{"compound": "Ba₂ClHI₂", "space_group": "P-4m2", "method": "r2SCAN+rVV10 shifted to the HSE06 gap", "onset of direct absorption at 1 per μm [eV]": 4.06, "computed onset above band gap [eV]": 0.12, "onset of direct absorption at 10 per μm [eV]": 4.88, "direct absorption at 589 nm [per μm]": 0.00, "efficiency of an ideal solar cell 0.5 μm thick by direct absorption [%]": 0.0}
{"compound": "Rb2GeBr2F4", "space_group": "I4/mmm", "method": "r2SCAN+rVV10 shifted to the HSE06 gap", "onset of direct absorption at 1 per μm [eV]": 5.91, "computed onset above band gap [eV]": 0.61, "onset of direct absorption at 10 per μm [eV]": 6.22, "direct absorption at 589 nm [per μm]": 0.00, "efficiency of an ideal solar cell 0.5 μm thick by direct absorption [%]": 0.0}
{"compound": "C₁₄H₃₂B₂CoO₁₈", "space_group": "P-1", "method": "r2SCAN+rVV10 shifted to the HSE06 gap", "onset of direct absorption at 1 per μm [eV]": 5.29, "computed onset above band gap [eV]": 1.36, "onset of direct absorption at 10 per μm [eV]": 5.68, "direct absorption at 589 nm [per μm]": 0.00, "efficiency of an ideal solar cell 0.5 μm thick by direct absorption [%]": 0.0}
{"compound": "CsPbBiI6", "space_group": "P312", "method": "r2SCAN+rVV10 shifted to the HSE06 gap", "onset of direct absorption at 1 per μm [eV]": 3.43, "computed onset above band gap [eV]": 0.18, "onset of direct absorption at 10 per μm [eV]": 3.66, "direct absorption at 589 nm [per μm]": 0.00, "efficiency of an ideal solar cell 0.5 μm thick by direct absorption [%]": 1.7}
{"compound": "Br₈Ca₂CdSn", "space_group": "P2/m", "method": "r2SCAN+rVV10 shifted to the HSE06 gap", "onset of direct absorption at 1 per μm [eV]": 3.93, "computed onset above band gap [eV]": 0.44, "onset of direct absorption at 10 per μm [eV]": 4.02, "direct absorption at 589 nm [per μm]": 0.00, "efficiency of an ideal solar cell 0.5 μm thick by direct absorption [%]": 0.1}
{"compound": "Rb2PbP2O7", "space_group": "C2/c", "method": "r2SCAN shifted to the HSE06 gap", "onset of direct absorption at 1 per μm [eV]": 5.90, "computed onset above band gap [eV]": 0.14, "onset of direct absorption at 10 per μm [eV]": 6.14, "direct absorption at 589 nm [per μm]": 0.00, "efficiency of an ideal solar cell 0.5 μm thick by direct absorption [%]": 0.0}
{"compound": "γ0-Li₂MgO₄Si", "method": "r2SCAN shifted to the HSE06 gap", "onset of direct absorption at 1 per μm [eV]": 7.28, "computed onset above band gap [eV]": 0.61, "onset of direct absorption at 10 per μm [eV]": 7.80, "direct absorption at 589 nm [per μm]": 0.00, "efficiency of an ideal solar cell 0.5 μm thick by direct absorption [%]": 0.0}
{"compound": "Ce₃GeO₈", "space_group": "I-42m", "method": "r2SCAN shifted to the HSE06 gap", "onset of direct absorption at 1 per μm [eV]": 3.42, "computed onset above band gap [eV]": 0.02, "onset of direct absorption at 10 per μm [eV]": 3.53, "direct absorption at 589 nm [per μm]": 0.00, "efficiency of an ideal solar cell 0.5 μm thick by direct absorption [%]": 1.6}
{"compound": "scheelite-type GdO₄V", "method": "r2SCAN shifted to the HSE06 gap", "onset of direct absorption at 1 per μm [eV]": 4.61, "computed onset above band gap [eV]": 0.15, "onset of direct absorption at 10 per μm [eV]": 4.83, "direct absorption at 589 nm [per μm]": 0.00, "efficiency of an ideal solar cell 0.5 μm thick by direct absorption [%]": 0.0}
{"compound": "Bi₃Cl₂KO₄", "space_group": "Amm2", "method": "r2SCAN shifted to the HSE06 gap + spin-orbit coupling", "onset of direct absorption at 1 per μm [eV]": 3.42, "computed onset above band gap [eV]": 0.27, "onset of direct absorption at 10 per μm [eV]": 4.15, "direct absorption at 589 nm [per μm]": 0.00, "efficiency of an ideal solar cell 0.5 μm thick by direct absorption [%]": 1.4}
{"compound": "tetragonal CsN3", "space_group": "I4/mcm", "method": "r2SCAN shifted to the HSE06 gap", "onset of direct absorption at 1 per μm [eV]": 5.71, "computed onset above band gap [eV]": 0.22, "onset of direct absorption at 10 per μm [eV]": 5.80, "direct absorption at 589 nm [per μm]": 0.00, "efficiency of an ideal solar cell 0.5 μm thick by direct absorption [%]": 0.0}
{"compound": "CsInS2", "space_group": "C2/c", "method": "r2SCAN+rVV10 shifted to the HSE06 gap", "onset of direct absorption at 1 per μm [eV]": 3.38, "computed onset above band gap [eV]": 0.03, "onset of direct absorption at 10 per μm [eV]": 3.99, "direct absorption at 589 nm [per μm]": 0.00, "efficiency of an ideal solar cell 0.5 μm thick by direct absorption [%]": 1.7}
{"compound": "NiO₆Ta₂", "space_group": "Pbcn", "method": "r2SCAN+U shifted to the HSE06 gap", "onset of direct absorption at 1 per μm [eV]": 5.06, "computed onset above band gap [eV]": 0.39, "onset of direct absorption at 10 per μm [eV]": 5.29, "direct absorption at 589 nm [per μm]": 0.00, "efficiency of an ideal solar cell 0.5 μm thick by direct absorption [%]": 0.0}
{"compound": "BeKLiS₂", "space_group": "I-4m2", "method": "r2SCAN shifted to the HSE06 gap", "onset of direct absorption at 1 per μm [eV]": 4.74, "computed onset above band gap [eV]": 0.54, "onset of direct absorption at 10 per μm [eV]": 5.39, "direct absorption at 589 nm [per μm]": 0.00, "efficiency of an ideal solar cell 0.5 μm thick by direct absorption [%]": 0.0}
{"compound": "Br₄CsTlZn", "space_group": "P2₁/m", "method": "r2SCAN+rVV10 shifted to the HSE06 gap", "onset of direct absorption at 1 per μm [eV]": 4.57, "computed onset above band gap [eV]": 0.12, "onset of direct absorption at 10 per μm [eV]": 5.20, "direct absorption at 589 nm [per μm]": 0.00, "efficiency of an ideal solar cell 0.5 μm thick by direct absorption [%]": 0.0}
{"compound": "NiSeO4·H2O", "space_group": "C2/c", "method": "r2SCAN+U shifted to the HSE06 gap", "onset of direct absorption at 1 per μm [eV]": 5.51, "computed onset above band gap [eV]": 0.43, "onset of direct absorption at 10 per μm [eV]": 6.23, "direct absorption at 589 nm [per μm]": 0.00, "efficiency of an ideal solar cell 0.5 μm thick by direct absorption [%]": 0.0}